Computed values

The point defect Va_Ta in B1 TaC was studied in r2SCAN (remark: not checked against measurements), where its relaxation volume equals -2.5 Å^3, its biaxial strain coefficient of the formation energy, (001) plane, tensile strain positive equals 86 meV/% and its dE_f/dε (uniaxial stress ∥ [100], tensile ε > 0) equals 37 meV/%.
Within DD-r2SCAN, the point defect Ni_Ga in wurtzite GaN (ground-state configuration in each charge state) (remark: not checked against measurements) is found to have a defect relaxation volume for q = 0 of -0.6 Å^3, a biaxial strain coefficient of the formation energy, (001) plane, tensile strain positive, charge state q = 0 of 13 meV/% and a ∂E_form/∂ε for [100] uniaxial loading with free lateral relaxation, tensile strain positive, charge 0 of 5 meV/%.